First-principles data

At the SevenNet-l3i5 (machine-learned potential) level, LuCo2As2 (I4/mmm) shows a shear modulus (Hill average) of 30.78 GPa, a Young's modulus (Hill average) of 85.74 GPa, an elastic constant C11 of 199.0 GPa, an elastic constant C12 of 85.80 GPa, an elastic constant C13 of 102.5 GPa and an elastic constant C33 of 226.2 GPa.